Co2FeAl(111)/CaF2(111) interface by r²SCAN+rVV10 (remark: this method failed a lab check: work of separation) => ideal work of separation 1.21 J/m2
Fm-3m BaO(100) on I41/a SrMoO4(001) by r²SCAN+rVV10 with HSE06 band edges => valence-band offset (BaO minus SrMoO4) 2.60 eV, conduction-band offset (BaO minus SrMoO4) 0.648 eV
K2BaCaNb2O8 (01-11) surface [P-3m1] by DFT-r2SCAN => γ_surf 0.54 J/m2
Ag(111)/Na3Sb(0001) interface by r²SCAN+rVV10 (remark: this method failed a lab check: work of separation) => ideal work of separation 0.694 J/m2
IrO2(110) on a SrIn2O4(001) substrate by r²SCAN+rVV10 with HSE06 band edges (remark: this method failed a lab check: a barrier's change between two metals on one substrate) => n-SBH 1.17 eV, p-SBH 2.32 eV
ThNi2RuBe2 [Cmmm], (150) surface, no spin by DFT-r2SCAN => γ_surf 2.21 J/m2
PtS2(0001)/Pd3P2S8(0001) junction by r²SCAN+rVV10 with HSE06 band edges => valence-band offset (PtS2 minus Pd3P2S8) 1.23 eV, conduction-band offset (PtS2 minus Pd3P2S8) -0.0891 eV
AuSn(10-10)/BaSnO3(100) interface, lattice match 3 by r²SCAN+rVV10 => minimum interfacial distance 2.19 Å, dipole potential step across the interface 0.344 eV
CuAu3(110)/Fe3Si(110) interface by r²SCAN+rVV10 => ideal work of separation 3.03 J/m2, minimum interfacial distance 2.58 Å, contact potential difference Φ(CuAu3) − Φ(Fe3Si) 0.303 eV
P-4m2 InGaAs2(100) [zincblende (110)] on F-43m LiZnN(110) by r²SCAN+rVV10 with HSE06 band edges => valence-band offset (InGaAs2 minus LiZnN) 0.596 eV, conduction-band offset (InGaAs2 minus LiZnN) -0.744 eV
Al2Si3C4O [Cmc2_1] by r²SCAN+rVV10 => total magnetic moment per atom 0.00 μB per atom
Cd contact on Si(111) by r²SCAN with HSE06 band edges => n-SBH 0.826 eV, p-SBH 0.293 eV [lab value: Cd on Si: Schottky barrier for electrons 0.78 eV (n-type Si, electrochemically deposited polycrystalline metal, I-V)]
V3CrB2 [Amm2] by DFT-r2SCAN => ΔH_f -0.58 eV atom⁻¹
Sr3Ta4O12 [Im-3] by DFT-r2SCAN => B_0 193 GPa
cubic GaN(110)/c-BN(110) junction by r²SCAN+rVV10 with HSE06 band edges => valence-band offset (GaN minus BN) -0.625 eV, conduction-band offset (GaN minus BN) -3.41 eV
Cu(111)/MgSiN2(100) interface by r²SCAN+rVV10 (remark: this method failed a lab check: work of separation) => ideal work of separation 1.82 J/m2
Pnma NaMgF3(101) on Pm-3m LaAlO3(100) by r²SCAN+rVV10 => ideal work of separation 1.94 J/m2, minimum interfacial distance 1.84 Å, dipole potential step across the interface -1.72 eV
MgSe(100)/SiS2(110) junction by r²SCAN+rVV10 with HSE06 band edges => valence-band offset (MgSe minus SiS2) 2.16 eV, conduction-band offset (MgSe minus SiS2) 0.816 eV
AgTi2NbTe6 [C2/m] by DFT-r2SCAN => shear modulus 17 GPa, elastic modulus (E) 42 GPa
R-3c AlF3(01-12) on I-42d SiO2(001) by r²SCAN+rVV10 => minimum interfacial distance 1.67 Å, dipole potential step across the interface 0.695 eV
DyNiAl2 [Cmcm] by DFT-r2SCAN => density 6.50 g cm⁻³, energy relative to competing phases -33 meV/atom, density of states at the Fermi level 0.39 per eV per atom
ScTi3V4Mo4B8C4 [Amm2] by DFT-PBEsol => ΔH_f -0.76 eV atom⁻¹
Ni2Si contact on ZnS(110) by DFT-r2SCAN => interface energy E_int 1.26 J/m2
I4/mmm Bi2O2Se(101) on Pnma YCuS2(100) by r²SCAN+rVV10 with HSE06 band edges => valence-band offset (Bi2O2Se minus YCuS2) -0.550 eV, conduction-band offset (Bi2O2Se minus YCuS2) -2.25 eV